Simulation summary

Compound	Symmetry	Case	Method	Remark	Result
ScPdSi	P63/mmc	-	r2SCAN	-	formation energy -0.94 eV atom⁻¹
Li2SiN2	I4/mmm	-	GW (G0W0 from PBE)	-	calculated Eg (direct) 3.196 eV
RbK5P2	P3m1	biaxial ε∥ = -0.75%, (0001) plane	r2SCAN	-	V/N 35.4 Å3/atom
PNSe	P32	-	TM	-	calculated VBM–CBM gap 1.78 eV
CuAl3P2S2	P-4m2	-	PET-OMat-S (machine-learned potential)	-	C44 51.04 GPa; ν (Hill average) 0.289; vL (polycrystal) 6.871 km s⁻¹; polycrystalline transverse sound velocity 3.743 km s⁻¹; Debye temperature from elastic wave velocities 459.7 K
Ca2CdI5Br	Cm	-	rVV10	-	mh* (harmonic average over directions) 0.635 mₑ; isotropic shear modulus μ (Hill approximation) 7.98 GPa; Young's modulus E in the Hill approximation 20.68 GPa; maximum zone-centre vibrational frequency of the computational cell 207.4 1/cm; energy of mixing ΔE_mix (reference states: Ca2CdI6 and Ca2CdBr6, both in space group C2/m) 2.784 meV/atom; ν (Hill average) 0.295
NbCu2Al3	P4/mmm	-	PBEsol	without LO-TO splitting	ω_max(Γ) 332 1/cm
ScNi2Si2	I4/mmm	-	MACE-MPA-0 (machine-learned potential)	-	V/N 14.0 Å3/atom
zinc blende MnN	-	-	LDA (VWN)	-	N(E) within ~0.2 eV of EF 0.638 states/eV per atom; Fermi-surface average of vF 1.431 10⁵ m/s
LaCu2Sn3	P6/mmm	-	PBEsol	-	isotropic shear modulus μ (Hill approximation) 9.13 GPa; Young's modulus E in the Hill approximation 26.32 GPa; C11 91.46 GPa; C12 66.65 GPa; C13 54.86 GPa; C33 138.2 GPa
CdTa3B8	P6/mmm	-	PBEsol	-	min. optical phonon freq. at Γ (imag. as negative) -66.79 1/cm
AuZn3	P63/mmc	-	r2SCAN	-	calculated density 11.03 g/cm³; mean NN distance 2.723 Å; a 5.572 Å; unit-cell parameter c 4.403 Å; average nearest-neighbor distance at the 12-coordinate Au site 2.760 Å
CaSnN2	I-42d	-	PBEsol	-	min. optical phonon freq. at Γ (imag. as negative) 154.1 1/cm
CsCdAs	P4/nmm	-	PBEsol	without LO-TO splitting	ω_max(Γ) 169 1/cm
CsRbHgTe	F-43m	-	PBEsol	-	formation energy -0.73 eV atom⁻¹
BeCdSeTe	Pmm2	+1.5% biaxial strain in the (100) plane	r2SCAN	-	V/N 25.9 Å3/atom
Fe4SbAs	Imma	-	HSE06	-	V/N 15.8 Å3/atom
AgGaSn	Fmmm	keeping the CuGaSn lattice	BEEF-vdW	-	N(E) within ~0.2 eV of EF 0.383 states/eV per atom
CsCl-type CoSi	Pm-3m	-	r2SCAN	-	N(E) within ~0.2 eV of EF 0.516 states/eV per atom; Fermi-surface average of vF 2.599 10⁵ m/s; electron spin polarization in an energy window around EF -66.40 %; maximum spin magnetic moment on a single atom 0.942 μ_B; ΔE relative to P213 155.7 meV/atom
Zr3MnO	Pm-3m	-3% uniaxial strain along [110], other dimensions held	PBEsol+U	doubtful	E_strain 11.19 meV/atom; uniaxial stress (tension positive) -6.787 GPa
Cs2KInBr3Cl	Pm	-	PET-OMAD-S (machine-learned potential)	-	V/N 39.0 Å3/atom
Be3Zn3Se5Te	P3m1	-	HSE06	-	electron effective mass m* 0.19 mₑ
BaCa4Mg	P4/mmm	-	r²SCAN+SOC	-	V/N 42.8 Å3/atom
HfTa2	P6/mmm	-	HISS	without LO-TO splitting	ω_max(Γ) 160 1/cm
YO2	C2/m	-	MS2	-	calculated Eg (direct) 4.574 eV
Sr2AuBiO6	C2/m	+1.6% biaxial strain parallel to (010), zero out-of-plane strain	r2SCAN	-	E_strain 5.507 meV/atom; half-trace of the in-plane stress tensor (compression negative) 3.521 GPa
Ti4NO	P2/m	-	HSE06	-	formation energy -1.67 eV atom⁻¹
Cd3Sb2S4Te2	R-3m	-	BEEF-vdW	-	mh* (harmonic average over directions) 0.660 mₑ
YLu3Sb2Te2	Cm	-	r2SCAN	-	calculated VBM–CBM gap 0.00 eV
LaBiO2Se	I4mm	-	SCAN+rVV10	-	electron effective mass m* 0.26 mₑ
otavite (CdCO3)	R-3c	-	r2SCAN	-	calculated Eg (direct) 4.349 eV
Cd3ZnTe4	I-42m	-	HSE06	-	min. optical phonon freq. at Γ (imag. as negative) 41.52 1/cm